formula  system  method  remark  result
polar Pca2₁ HfO₂ containing Mg on 6.25% of cation sites together with compensating O-site vacancies on 3.12% of O sites  epitaxially strained to the (111) plane of the polar phase at 0% biaxial strain, in its own lowest-energy orientation, single Hf₃₀Mg₂O₆₂ SQS  r2SCAN+rVV10  -  effective CN of Mg 5.2; average length of bonds to Mg 2.076 Å; effective CN of Hf 6.6; average length of bonds to Hf 2.125 Å; effective CN of O 3.4; average length of bonds to O 2.122 Å
tetragonal (P42/nmc) Hf0.5Zr0.5O2 with Mg on 6.25% of the cation sites and Nb on 12.5% of the cation sites  stress-free, one quasi-random Hf13Zr13Nb4Mg2O64 cell  r2SCAN+rVV10  the tetragonal cell is distorted, and is tetragonal only on average  effective CN of Mg 5.4; average length of bonds to Mg 2.094 Å; effective CN of O 3.1; average length of bonds to O 2.109 Å
polar Pca2₁ ZrO₂ containing Mg on 6.25% of cation sites together with compensating O-site vacancies on 3.12% of O sites  epitaxially strained to the (111) plane of the polar phase at 0% biaxial strain, in its own lowest-energy orientation, single Zr₃₀Mg₂O₆₂ SQS  r2SCAN+rVV10  -  effective CN of Mg 5.4; average length of bonds to Mg 2.085 Å; effective CN of Zr 6.5; average length of bonds to Zr 2.136 Å; effective CN of O 3.4; average length of bonds to O 2.134 Å
monoclinic (P21/c) Hf0.75Zr0.25O2 with Mg on 3.12% of the cation sites and compensating vacancies on 1.56% of the O sites  stress-free, one quasi-random Hf23Zr8MgO63 cell  r2SCAN+rVV10  -  effective CN of Mg 5.7; average length of bonds to Mg 2.109 Å; effective CN of Hf 6.7; average length of bonds to Hf 2.125 Å; effective CN of Zr 6.6; average length of bonds to Zr 2.131 Å
polar o-phase ZrO₂ (Pca2_1) doped with Mg on 3.12% of cation sites, with 1.56% of the O sites vacant for charge compensation and a further 1.56% vacant uncompensated  stress-free, Zr₃₁MgO₆₂ SQS supercell, one configuration  r2SCAN+rVV10  -  effective CN of Mg 5.5; average length of bonds to Mg 2.108 Å; effective CN of Zr 6.6; average length of bonds to Zr 2.142 Å; effective CN of O 3.4; average length of bonds to O 2.140 Å